r²SCAN+rVV10 run on BiInTe in Pnma, #62, (101) surface, Te-terminated, with InTe beneath, from the bulk band edges finished: electron affinity = 4.44 eV
r²SCAN run on monoclinic Li2TiO3, (101) surface, Li2TiO3-terminated, with Li2TiO3 beneath, from the bulk band edges finished: electron affinity = 2.80 eV
HSE run on LiSCN in Pnma, #62, (011) surface, S-terminated, with Li beneath, from the bulk band edges finished: electron affinity = 1.80 eV
r²SCAN run on Cu2MgSiSe4 in I-42m, (001) surface, ending in half a plane of Cu over 2 Se, from the bulk band edges finished: electron affinity = 3.61 eV
r²SCAN run on LiSr2Al(CN2)4 in C2/c, #15, (11-1) surface, LiAl-terminated, with 3 N beneath, from the bulk band edges finished: electron affinity = 2.62 eV
r²SCAN run on ErBi2O4Cl in P4/mmm, (001) surface, ending in half a plane of Cl over Bi, from the bulk band edges (remark: 4f levels left out) finished: electron affinity = 5.03 eV
HSE run on BeP2 in P4_12_12, #92, (111) surface, terminated by half a layer of Be, with BeP beneath, from the bulk band edges finished: electron affinity = 3.93 eV
HSE run on ordered In0.75Al0.25Sb in P-43m, #215, (100) surface, terminated by half a layer of In, with 2 Sb beneath, from the bulk band edges finished: electron affinity = 3.83 eV